Simulation summary

At the GGA-PBE level, the (0 0 1) surface of fcc Ru (15.2 Å film) shows a mean nearest-neighbour distance of 2.621 Å, a slab thickness between the outermost nuclei of 13.16 Å and a separation of the closest pair of atoms of 2.599 Å.
At the GGA-PBE level, the (10-10) surface of NiPt [R-3m, no. 166] (6.3 Å film) shows a mean nearest-neighbour distance of 2.507 Å, a slab thickness between the outermost nuclei of 4.872 Å and a separation of the closest pair of atoms of 2.439 Å.
At the GGA-PBEsol level, In5P3As2 [R3m] shows a lattice constant a of 4.217 Å, a unit-cell edge length c of 51.62 Å, a ρ_calc of 5.118 g/cm^3, a mean nearest-neighbour distance of 2.564 Å and a separation of the closest pair of atoms of 2.546 Å.
According to RPBE, the (1 0 0) surface of rutile GeO2 (4.5 Å film) (remark: doubtful: it includes the strain energy of another functional's geometry) has a surface energy γ of 0.5 J m⁻².